r²SCAN gives Y$_{2}$NiAl$_{4}$Ge$_{2}$ (I4/mmm, no. 139) a plasma frequency of 3.77 eV, a rms Fermi velocity of 5.38 ×10⁵ m/s, a resistivity times mean free path of 20.1 ×10⁻¹⁶ Ω m², a lowest plasma frequency of 1.88 eV, a highest plasma frequency of 4.42 eV and a resistivity times mean free path along best axis of 14.7 ×10⁻¹⁶ Ω m².
r²SCAN+rVV10 gives Ag$_{2}$I$_{2}$Cl$_{5}$ (C2/m, no. 12) a plasma frequency of 1.68 eV, a rms Fermi velocity of 3.02 ×10⁵ m/s, a resistivity times mean free path of 53.7 ×10⁻¹⁶ Ω m², a lowest plasma frequency of 0.17 eV, a highest plasma frequency of 2.84 eV and a resistivity times mean free path along best axis of 18.8 ×10⁻¹⁶ Ω m².
r²SCAN predicts that Ti$_{4}$VS$_{8}$ (R$\bar{3}$m, no. 166) has a plasma frequency of 2.06 eV, a rms Fermi velocity of 2.92 ×10⁵ m/s, a resistivity times mean free path of 37.3 ×10⁻¹⁶ Ω m², a lowest plasma frequency of 1.01 eV, a highest plasma frequency of 2.42 eV and a resistivity times mean free path along best axis of 27.2 ×10⁻¹⁶ Ω m².
r²SCAN predicts that ZrTiFe$_{2}$ (P4/mmm, no. 123) has a plasma frequency of 5.45 eV, a rms Fermi velocity of 4.66 ×10⁵ m/s, a resistivity times mean free path of 8.72 ×10⁻¹⁶ Ω m², a lowest plasma frequency of 5.39 eV, a highest plasma frequency of 5.47 eV and a resistivity times mean free path along best axis of 8.55 ×10⁻¹⁶ Ω m².